Q: What does ωB97M-V//ωB97X-D3(BJ) give for the gas-phase electron-impact dissociative ionization e + OsS3 → OsS2⁺ + S + 2e (remark: not checked against measurements)?
A: The thermochemical threshold energy at 0 K is 13.39 eV.

Task: estimate the ωB97M-V//PBE0-D3(BJ) result for the gas-phase reaction Ga(NEt2)3 → Ga(NHEt)(NEt2)2 + C2H4 (remark: not checked against measurements).
Answer: activation enthalpy at 298 K (one step) 268.0 kJ/mol, Gibbs energy of activation at 298 K and 1 bar (one step) 269 kJ/mol, Gibbs energy of activation at 500 K and 1 bar (one step) 269 kJ/mol and Gibbs energy of activation at 700 K and 1 bar (one step) 269 kJ/mol

Task: estimate the ωB97M-V/C-PCM//B3LYP-D4 result for the aqueous reaction CH3C(O)OOH + SiH3(GeH3) → CH3COOH + SiH3(OGeH3) (undissociated molecules at 1 mol/L in pure water, no explicit solvent) (remark: checked against only a few measurements).
Answer: Gibbs energy of reaction at 25 °C -425.8 kJ/mol

Task: estimate the HSE06 on r2SCAN geometries result for an O atom (of a hydroxyl; neighbours Ga at 1.96 Å (which has 4 O), Zn at 1.99 Å (4 O), Zn at 2.14 Å (4 O); H at 1.017 Å; 1.02 Å from the defect) at interstitial H (charge -1; as a hydroxyl; nearest metals Ga at 2.4 Å, Zn at 2.5 Å, Zn at 2.5 Å, Zn at 2.7 Å and Ga at 2.7 Å) in amorphous mixed oxide of indium, gallium and zinc in the atomic proportions 1:3:2 (remark: such values missed their lab check; a learned potential made the glass; metals trap two of the electrons, and in HSE06 such forms are almost never as stable as charge +1; includes a lasting rearrangement of the glass; the sign means little, as η is near 1).
Answer: quadrupole coupling C_Q of ¹⁷O 3.53 MHz and field-gradient asymmetry η 0.94

Q: What does PBEsol ΔSCF on r2SCAN+rVV10 geometries give for a C atom (bonded to O and Ru, and to 2 Mo of the surface) of intact adsorbed RuCpEt(CO)2 on bare Mo(110) slab (adsorbed at an areal density of 0.89/nm²) (remark: its lab check passed, but had no case like this)?
A: The core-level C 1s binding energy (from the Fermi level, calibrated to one measured line) is 284.94 eV.

Q: What does transition-state theory on optB88-vdW//r2SCAN+rVV10 give for the reaction O-H* + MoCl5 → O-MoCl4* + HCl at a full inhibitor layer of acetylacetone (enol) (bound by Hacac + OH* → C5H7O2* + H2O; 3.0 per nm²), less one molecule per cell, on hydroxylated m-ZrO2(-111) with 4.5 bridging OH/nm² (1.33 nm² periodic slab, gas held at 10 Pa) (remark: not checked against measurements; from a constrained structure, not a true saddle; the reference layer relaxed to a lower form; the top may be a constrained point on the way into the layer; with estimated vibrations)?
A: The log10 of the net rate per site in s⁻¹, ignoring competing reactions (250 °C) is 1.5, the log10 of the net rate per site in s⁻¹, ignoring competing reactions (400 °C) is 0.8 and the log10 of the net rate per site in s⁻¹, ignoring competing reactions (550 °C) is 0.4.

Q: What does optB88-vdW//r2SCAN+rVV10 give for the reaction N-H* + AlMe2(OiPr) → N-AlMe(OiPr)* + CH4 (AlMe2(OiPr) = isopropoxodimethylaluminium) on amorphous Si3N4 with 4.3 NH2 and 4.3 NH per nm² (1.16 nm² cell) (remark: not checked against measurements; its edge-sharing tetrahedra may be unusually reactive; one patch of a glass that a learned potential made; the slab has a lower form)?
A: The reaction energy (from the separated reactants to the adsorbed products) is -2.53 eV, the reaction energy (from the separated reactants to the separated products) is -2.37 eV and the desorption energy of the gaseous product is 0.16 eV.

Task: estimate the ωB97M-V//ωB97X-D3(BJ) result for the gas-phase dissociative electron attachment e⁻ + AsH(OMe) → As(OMe)⁻ + H (remark: not checked against measurements).
Answer: thermochemical threshold energy at 0 K 1.96 eV

Task: estimate the ωB97X-D3(BJ) result for gaseous InF3(py)⁺ (doublet, in loosely held pieces, cation of: trifluoro(pyridine)indium).
Answer: shortest In-F distance 1.898 Å and In-N distance 4.614 Å

Q: What does r²SCAN give for an O atom (bonded to 3 In; 2.83 Å from the defect) at an O vacancy (charge 0; the missing O was bonded to 3 In and 1 Zn; nearest metals In at 1.8 Å, Zn at 2.4 Å, In at 2.6 Å, In at 2.7 Å and In at 3.0 Å) in In-Zn-O in the amorphous phase (In:Zn at. ratio 5:1) (remark: such values missed their lab check; a learned potential made the glass; it may ionize in a larger cell)?
A: The quadrupole coupling C_Q of ¹⁷O is 4.83 MHz and the field-gradient asymmetry η is 0.60.

Task: estimate the r²SCAN result for an O atom (neighbours Ga at 1.90 Å (which has 4 O), In at 2.11 Å (4 O), In at 2.17 Å (5 O); 2.44 Å from the defect) at an O vacancy (charge +1; the missing O was bonded to 3 In and 1 Zn; nearest metals In at 2.1 Å, Zn at 2.2 Å, In at 2.3 Å, In at 2.5 Å and Ga at 3.3 Å) in amorphous mixed oxide of indium, gallium and zinc in the atomic proportions 2:1:1 (remark: a learned potential made the glass; it may ionize in a larger cell; this form is never the stable one in HSE06).
Answer: net s spin on the atom (in its PAW sphere) 0.010 electrons and net p spin on the atom (in its PAW sphere) 0.022 electrons

Q: What does HSE06 give for oxygen vacancy near the a-Al2O3/a-SiO2 interface (2.6 Å from interface 1 in a-Al2O3, coordinated by 3 Al) (remark: one site in one model; this method missed its lab check)?
A: The transition level above valence band of amorphous Al2O3 (+1/0) is 3.88 eV, the transition level below conduction band of amorphous Al2O3 (+1/0) is 1.55 eV, the transition level above valence band of amorphous SiO2 (+1/0) is 4.40 eV and the transition level below conduction band of amorphous SiO2 (+1/0) is 3.07 eV.